First-principles data

| formula | space group | system | functional | remark | result | experiment |
|---|---|---|---|---|---|---|
| PbRuO3 | Pnma | at 4 GPa | PBEsol | - | average volume per atom 11.8 Å^3/atom | - |
| Sn3Pb5O8 | I4mm | - | LDA | - | calculated Eg (direct) 0.522 eV | - |
| Ti2V2CN3 | Cmmm | +3.6% uniaxial strain along [001] | AM05 | - | electronic DOS in a window of about ±0.2 eV centered on the Fermi energy 0.493 states/eV per atom | - |
| Ba5N2SeS | Cm | - | HSE06 | doubtful: two programs disagree under PBEsol | formation enthalpy -1.18 eV/atom | - |
| Li12As2BiP | Imm2 | -1.2% uniaxial strain along [010] | PET-OMAD-S (machine-learned potential) | - | strain energy 0.672 meV/atom; applied uniaxial stress (σ > 0 for tension) -1.096 GPa | - |
| ZnS | P6_3mc | at 2.5 GPa | r2SCAN | - | relative change in volume ΔV/V0 -2.978 % | - |
| CdZn3Se3Te | Imm2 | - | GAM | - | harmonic mean of the directional hole effective masses 0.203 m_e; energy relative to the R3m ordering 2.532 meV/atom | - |
| YSc2As3 | I4/mmm | - | PBEsol | - | electronic DOS in a window of about ±0.2 eV centered on the Fermi energy 0.131 states/eV per atom; GH 55.30 GPa; Young's modulus (Voigt–Reuss–Hill average) 137.1 GPa; second-order elastic constant C11 155.7 GPa; second-order elastic constant C12 77.27 GPa; second-order elastic constant C13 28.88 GPa | - |
| Ta3CoAu2Zn6 | Cmmm | - | PBEsol+SOC | not the ground state | calculated band gap 0.00 eV | - |
| wurtzite CdSe | P6_3mc | +4.5% shear strain between [0001] and [11-20] | MACE-MPA-0 (machine-learned potential) | - | strain energy 2.154 meV/atom; tangential stress 0.507 GPa | - |
| ScAsO3 | R3m | - | HSE06 | - | calculated Eg (direct) 5.827 eV; GH 33.07 GPa; Young's modulus (Voigt–Reuss–Hill average) 88.69 GPa; second-order elastic constant C11 189.4 GPa; second-order elastic constant C12 106.9 GPa; second-order elastic constant C13 54.33 GPa | - |
| PtNi5Al6 | Cmmm | - | r2SCAN | - | electronic DOS in a window of about ±0.4 eV centered on the Fermi energy 0.414 states/eV per atom | - |
| Pd2CuSn | Pmmn | - | LDA | - | electronic DOS in a window of about ±0.4 eV centered on the Fermi energy 0.384 states/eV per atom | - |
| HfTiSe2Te2 | P3m1 | at 1.5 GPa | LDA | - | electronic DOS in a window of about ±0.2 eV centered on the Fermi energy 0.352 states/eV per atom | - |
| La4GeAsTe2 | P2/m | -0.5% biaxial strain in the (010) plane | r2SCAN | - | a-axis length 7.714 Å; b 4.495 Å; unit cell dimension c 7.868 Å; theoretical density 6.172 g/cm3; mean NN distance 3.120 Å; d_min(Te–first shell) 3.276 Å | - |
| HfAg3 | Pm-3m | on the lattice of VAg3 | PBEsol | - | electronic DOS in a window of about ±0.2 eV centered on the Fermi energy 1.152 states/eV per atom; avg. Fermi velocity vF 3.206 10⁵ m/s | - |
| Rb3TeO3F3 | R3 | on the lattice of Cs3TeO3F3 | r2SCAN | - | second-order elastic constant C33 16.35 GPa; second-order elastic constant C44 11.73 GPa; Poisson's ratio (Hill) 0.227; polycrystalline longitudinal sound velocity 2.710 km s⁻¹; shear sound speed (polycrystalline) 1.610 km s⁻¹; Debye temperature from elastic wave velocities 190.6 K | - |
| chalcopyrite-type ZnSiP2 | - | -0.8% biaxial strain in the (110) plane | PBEsol | - | average electron effective mass 0.34 m_e | unstrained ZnSiP2 (I-42d): electron mass = 0.11 m_e (300 K, Hall effect) |
| MoCo | Pnma | - | r2SCAN | - | Debye temperature from elastic wave velocities 462.0 K | - |
| Ta5Mn4Fe | P4/mmm | - | PET-OMat-S (machine-learned potential) | - | lowest optical phonon frequency at Γ (imaginary shown as negative) 51.99 cm⁻¹ | - |
| In2SeS | P-6m2 | - | PET-OMAD-S+D3(BJ) (machine-learned potential) | - | average volume per atom 26.1 Å^3/atom | - |
| CoGa2SSe3 | P1 | - | r2SCAN | not the ground state | total magnetic moment per atom 0.43 μB per atom | - |
| CoAu2In2 | P3m1 | - | r2SCAN | - | formation enthalpy -0.03 eV/atom | - |
| TaPt2S3Se3 | P3m1 | - | vdW-DF3-opt1 | - | electronic DOS in a window of about ±0.2 eV centered on the Fermi energy 0.262 states/eV per atom | - |